## tetragonal PtRuW2 (space group P4/mmm)
r²SCAN results
remark: metallic, and in good metals electrons carry most of the heat
electronic thermal conductivity by Wiedemann Franz at 300 K: 62 W/(m K)
bulk over shear modulus: 1.83
longitudinal sound speed: 5.55 km/s
transverse sound speed: 3.12 km/s
mean sound speed: 3.47 km/s
Debye temperature: 419 K
minimum lattice thermal conductivity: 1.1 W/(m K)

## tetragonal GaPt2Ti3 (space group P4/mmm)
r²SCAN results
remark: metallic, and in good metals electrons carry most of the heat
electronic thermal conductivity by Wiedemann Franz at 300 K: 23 W/(m K)
bulk over shear modulus: 1.81
longitudinal sound speed: 5.23 km/s
transverse sound speed: 2.95 km/s
mean sound speed: 3.28 km/s
Debye temperature: 391 K
minimum lattice thermal conductivity: 0.99 W/(m K)